Simulation summary

When Ba₂TaTiO₆ (Fm3̄m) is calculated with MACE-MPA-0 (machine-learned potential), the lowest zone-centre optic mode frequency (negative when imaginary) is 117.0 cm-1.